TASK run on Ge-site vacancy close to the SiO2/Si0.25Ge0.75(001) interface with relaxed Si0.25Ge0.75, 4.7 Å into the Si0.25Ge0.75 from interface 2, at a site bonded to 3 Ge + 1 Si (remark: one site in one model; includes a wider rearrangement of the stack; not converged with the cell's size; the same calculation in HSE06 missed its lab check) finished: defect transition level (0/-1) above E_V of Si0.25Ge0.75 = 0.04 eV